DFT results

Task: estimate the DFT (r2SCAN) result for chalcopyrite CdGeP2 [I-42d].
Answer: unit-cell parameter a 5.761 Å, c-axis length 10.83 Å, density ρ 4.564 g cm⁻³, mean distance to the closest neighbouring atom 2.393 Å and minimum distance between any two atoms 2.336 Å
Measurements on CdGeP2 (I-42d) find a = 5.741, c = 10.775 Å (chalcopyrite, 298 K) and a density of 4.48 g/cm³ (chalcopyrite).

Q: What does PET-MAD-S 1.6 (machine-learned potential) give for the (100) surface of ZrCuSi2 [P4/nmm] (5.5 Å film)?
A: The surface energy is 2.1 J/m².

Task: estimate the r²SCAN+rVV10 result for a (010) slab of monoclinic PbSO3 [P2_1/m, #11] (5.3 Å thick film) (remark: doubtful: it includes the strain energy of another functional's geometry).
Answer: surface energy 0.5 J/m²

Q: What does r²SCAN+D3(BJ) give for a (001) slab of Al (16.1 Å thick film) (remark: doubtful)?
A: The DOS within ~0.2 eV of E_F is 0.426 states/eV per atom.

Task: estimate the PET-OMat-S (machine-learned potential) result for trigonal Ta2VC3 (tantalum vanadium carbide) [P-3m1, #164].
Answer: modulus of rigidity (Hill average) 188.2 GPa, VRH Young's modulus 466.2 GPa, second-order elastic constant C11 536.7 GPa, second-order elastic constant C12 174.9 GPa, second-order elastic constant C13 187.0 GPa and second-order elastic constant C33 508.8 GPa

Task: estimate the SevenNet-l3i5 (machine-learned potential) result for an ultrathin sheet of Sn4S4Te3Se (remark: doubtful: the cell and its end members may not have kept one structure).
Answer: mixing energy relative to isostructural SnSSe and SnSTe sheets 1.064 meV/atom

Q: What does LAK give for Zr_Ta in orthorhombic Ta2O5 (tantalum oxide) [Cmmm, #65] (25% Zr-doped) (remark: doubtful)?
A: The total magnetization of the cell is 1 Bohr magnetons.

Task: estimate the rev-vdW-DF2 result for Ge substituting for Sb (site 2 of 2) in Sb4Se3Te3 [C2/m] (25% Ge).
Answer: unit-cell parameter a 19.70 Å, unit-cell parameter b 4.112 Å, c-axis length 7.092 Å, average distance from the dopant site to its 6 nearest neighbors 2.908 Å and relative variation of the volume per atom -4.747 %

Q: What does DFT (PBEsol) give for Sr substituting for K in KHg2 [Imma] (1 in 8)?
A: The DOS within ~0.4 eV of E_F is 0.497 states/eV per atom.

Q: What does DFT (PBEsol) give for the (110) surface of Heusler ScCu2In [Fm-3m] (11.2 Å film)?
A: The DOS within ~0.2 eV of E_F is 0.536 states/eV per atom.

Q: What does DFT (PBE) give for monoclinic Sn3GeHf2N8 [Pm, #6]?
A: The density ρ is 6.482 g cm⁻³, the mean distance to the closest neighbouring atom is 1.996 Å, the unit-cell parameter a is 8.696 Å, the unit-cell parameter b is 3.423 Å, the c-axis length is 8.781 Å and the cell angle beta (conventional cell) is 118.4 degrees.

Task: estimate the PBE+D3(BJ) result for a (0001) slab of hcp Mg (5.2 Å thick film) (remark: doubtful: it includes the strain energy of another functional's geometry).
Answer: surface energy 0.8 J/m²
As measured, Mg (P63/mmc) has a mean surface energy of 0.79 J/m².

Q: What does GFN1-xTB (tight binding) give for Si3Ge [P3m1]?
A: The calculated band-gap energy is 0.4 eV.

Task: estimate the PET-MAD-S 1.6 (machine-learned potential) result for Bi_Sb⁰ (site 3 of 3) in rhombohedral BiSb7 (bismuth antimonide) [R3m, #160] (32-atom host supercell, Sb-rich regime).
Answer: defect formation energy 0.0 eV

Q: What does r²SCAN+D3(BJ) give for a sheet of MgBr2?
A: The ionisation energy is 7.7 eV.

Q: What does DFT (r2SCAN) give for a (110) slab of β-AlLi [Fd-3m, #227] (6.7 Å thick film)?
A: The work function is 4.1 eV.